First-principles data

crystal  symmetry  case  functional  remark  result
TiSiC2  R3m  at 1.5 GPa  PET-OMAD-S (machine-learned potential)  -  atomic volume 11.5 Å^3/atom
tetragonal Rh4Ru2Sc3Zr3  #139  -  PBEsol  -  volumetric mass density 8.513 g/cc; average nearest-neighbor distance ⟨dNN⟩ 2.772 angstrom; lattice parameter along the a axis 4.568 angstrom; lattice parameter c 19.11 angstrom; average distance from the Rh site to its 8 nearest neighbors 2.791 angstrom
cubic Cu3Zn  #225  -  PBEsol  without LO-TO splitting  highest optical phonon frequency at Γ 232 1/cm
rhombohedral RuLiF6  #148  -  rVV10+U  -  total magnetic moment per atom 0.38 μB/atom